Simulation summary

amorphous In-Zn oxide (In:Zn = 5:1), defect-free, quenched sample 6 / HSE06 ΔSCF on r2SCAN geometries (remark: such values missed their lab check; a learned potential made the glass) / Δ[EB(O 1s) − EB(In 3d)] (mean binding energies, relative to crystalline In2O3): -0.20 eV / Δ[EB(O 1s) − EB(Zn 2p)] (mean binding energies, relative to crystalline ZnO): -0.50 eV
amorphous oxide of In and Ga in the atomic ratio 3:1, melt-quench model no. 7, without defects / LAK ΔSCF on r2SCAN geometries (remark: such values missed their lab check; a learned potential made the glass) / Δ[EB(O 1s) − EB(In 3d)] (mean binding energies, relative to crystalline In2O3): 0.00 eV / shift of the average ΔBE (O 1s − Ga 2p) from its value in crystalline β-Ga2O3: -0.37 eV
amorphous InGaZnO_x (In/Ga/Zn molar ratio 1/1/2), no defects / r2SCAN ΔSCF (remark: such values missed their lab check; a learned potential made the glass) / maximum over 8 quenched samples of the change in the average O 1s minus In 3d binding-energy separation relative to crystalline In2O3: 0.22 eV / sample-to-sample variation (1σ) of the shift in the average O 1s minus In 3d binding-energy separation for 8 quenched samples: 0.04 eV / ΔΔE_B(O 1s − Zn 2p), atom-averaged, relative to crystalline ZnO, mean over 8 quenched samples: -0.37 eV / ΔΔE_B(O 1s − Zn 2p), atom-averaged, relative to crystalline ZnO, lowest of 8 quenched samples: -0.50 eV / maximum over 8 quenched samples of the change in the average O 1s minus Zn 2p binding-energy separation relative to crystalline ZnO: -0.32 eV / sample-to-sample variation (1σ) of the shift in the average O 1s minus Zn 2p binding-energy separation for 8 quenched samples: 0.06 eV
amorphous InGaZnO_x (In/Ga/Zn molar ratio 4/1/1), melt-quench model no. 7, without defects / r2SCAN ΔSCF (remark: such values missed their lab check; a learned potential made the glass) / Δ[EB(O 1s) − EB(In 3d)] (mean binding energies, relative to crystalline In2O3): 0.00 eV / shift of the average ΔBE (O 1s − Ga 2p) from its value in crystalline β-Ga2O3: -0.57 eV / Δ[EB(O 1s) − EB(Zn 2p)] (mean binding energies, relative to crystalline ZnO): -0.47 eV
amorphous InGaZnO_x (In/Ga/Zn molar ratio 3/1/1), melt-quench model no. 7, without defects / r2SCAN ΔSCF (remark: such values missed their lab check; a learned potential made the glass) / Δ[EB(O 1s) − EB(In 3d)] (mean binding energies, relative to crystalline In2O3): 0.02 eV / shift of the average ΔBE (O 1s − Ga 2p) from its value in crystalline β-Ga2O3: -0.34 eV / Δ[EB(O 1s) − EB(Zn 2p)] (mean binding energies, relative to crystalline ZnO): -0.53 eV